According to DFT-PBEsol, ordered Hf₀.₈Ti₀.₂B in Immm has a formation energy from the elements of -0.38 eV/atom. At the DFT (LDA) level, TiNbAl₆ in C2/m shows a formation energy from the elements of -0.43 eV/atom. According to DFT (r2SCAN), CuTiSn in P63mc (remark: doubtful: it includes the strain energy of another functional's geometry) has a formation energy from the elements of -0.24 eV/atom. According to WC, Zn₂MgBr₆ in P-3m1 (remark: doubtful: it relaxed to a cell whose proportions differ from the given one's by over 8%) has a formation energy from the elements of -1.00 eV/atom. According to rev-vdW-DF2, MgZn₂Sn₃O₆ in P4mm has a formation energy from the elements of -1.51 eV/atom. At the PET-OMat-S (machine-learned potential) level, Mn₃FeNi₁₂ in P4/mmm shows a formation energy from the elements of -0.12 eV/atom. According to DFT (r2SCAN), GeSiCSn in Pmm2 has a formation energy from the elements of 0.44 eV/atom. At the MS2 level, PdNiGeSi in Pm (remark: doubtful: it includes the strain energy of another functional's geometry) shows a formation energy from the elements of -0.42 eV/atom. According to PET-OMat-S (machine-learned potential), Ga5AlP4As2 in P3m1 has a formation energy from the elements of -0.26 eV/atom. According to DFT-PBE, BaCaSn₂O₆ in P4/mmm has a formation energy from the elements of -2.12 eV/atom. According to PET-OMat-S (machine-learned potential), ordered PdGe₀.₂₅Si₀.₇₅ in R3 has a formation energy from the elements of -0.37 eV/atom. According to rVV10, Pb₃SeO₆ in Cmcm has a formation energy from the elements of -1.09 eV/atom. According to PBE+D3(BJ), ordered Ge₁.₅Si₁.₅N₄ in R-3m has a formation energy from the elements of -0.61 eV/atom. At the optB88-vdW level, PdNi in R-3m (remark: doubtful: it includes the strain energy of another functional's geometry) shows a formation energy from the elements of 0.08 eV/atom. According to PET-MAD-S 1.6 (machine-learned potential), ordered PbS₀.₅Te₀.₅ in P3m1 has a formation energy from the elements of -0.54 eV/atom. According to PW91, Ti₆ZnAlC₂ in P4/mmm (remark: doubtful: it includes the strain energy of another functional's geometry) has a formation energy from the elements of -0.58 eV/atom.